DFT results

vitreous Al2O3, reaction Al-O + H2O → Al-OH + H-O of one molecule with one Al-O bond, at one 1.83 Å bond picked for a low transition state and for a low product, with the attacked Al bonded to 5 O, and the leaving O to 3 Al at angles of 118° and 148° to the bond, at the transition state; r2SCAN+rVV10 (remark: a learned potential made the glass; other bonds change too); attacked-Al Bader charge 2.52 e; Bader charge q(O) of the leaving atom -1.63 e; net Bader charge on the reacting molecule's O -1.40 e; transferred-H Bader charge 0.69 e